crystal; space group; case; method; remark; result
CdIrNiPb; F-43m; -; GGA-PBEsol; -; lowest optical-branch frequency at the BZ center (negative for an imaginary mode) 77.73 cm^-1
Pb3SnO6; R-3; -; PBEsol0; -; theoretical band gap Eg 2.53 eV
IrPtSn4; P4/mmm; +0.8% biaxial strain in the (001) plane; PET-OMat-S (machine-learned potential); without LO-TO splitting; highest Γ-point phonon frequency 164 cm^-1
KBrCl2; R-3m; on the lattice of RbBrCl2; HSE; without LO-TO splitting; highest Γ-point phonon frequency 278 cm^-1